First-principles data

Calculations on the thallium indium fluoride TlIn2F7 (No. 65) with DFT (r2SCAN) yield an electron occupation of the 6s subshell per thallium atom of 1.9, an occupied Tl 6s band center relative to the valence band maximum of -1.34 eV, an electron occupation of the 6p subshell per thallium atom of 0.3, an occupied Tl 6p band center relative to the valence band maximum of -2.83 eV, an electron occupation of the 5s subshell per indium atom of 0.4 and an occupied In 5s band center relative to the valence band maximum of -5.51 eV.
Calculations on the nickel copper germanide Ni4Cu3Ge (No. 51) with DFT (r2SCAN) yield a nearest-neighbour bond length d(Ni–Cu) of 2.43 Å and a nearest-neighbour bond length d(Ni–Ge) of 2.46 Å.
With DFT (r2SCAN), we obtain for the magnesium vanadium hydride Mg6VH16 (No. 225) a slope of ln(magnetic moment) vs. ln(volume) of 0.57 and a hydrostatic bulk modulus of 58.2 GPa.
Calculations on Ca8Bi5Sb (I-4) with r2SCAN+rVV10 yield a total DOS at the Fermi energy calculated with SOC of 0.39 per eV per atom.